Calculated properties

Tl5BiS4 in C2/m | r²SCAN+rVV10 shifted to the HSE06 gap | calculated blueshift of the absorption onset from the bandgap 0.55 eV | threshold energy for direct absorption of 10 per micrometer 2.01 eV | direct absorption coefficient at 589 nm 13 per μm | theoretical maximum power conversion efficiency of a 0.5 μm thick solar cell from direct absorption 18.7 %